Zr5C3N2(10-110) surface [R-3m, No. 166] by DFT (r2SCAN) (remark: on (1 0 −1 10), with the saddle 0.05 eV below the gas) -> dissociative adsorption barrier of gas-phase NH3 (r2SCAN) 0.00 eV
CoB(210) surface [Pnma, No. 62] by DFT (r2SCAN) (remark: on (210), N next to B and Co, H to Co) -> dissociative adsorption barrier of gas-phase NH3 (r2SCAN) 0.17 eV, r2SCAN activation energy for dissociation of adsorbed NH3 1.30 eV, TS energy for NH3 bond scission calculated with the r2SCAN meta-GGA 0.17 eV
Be2Al3As3Te2(11-20) surface [R3m, No. 160] by DFT (r2SCAN) (remark: on (11−20), with the saddle 0.73 eV below the gas) -> dissociative adsorption barrier of gas-phase NH3 (r2SCAN) 0.00 eV
ScHf3C4(100) surface [Pm-3m, No. 221] by DFT (r2SCAN) (remark: on the ScHfC2 side of (100), with the saddle 0.16 eV below the gas) -> dissociative adsorption barrier of gas-phase NH3 (r2SCAN) 0.00 eV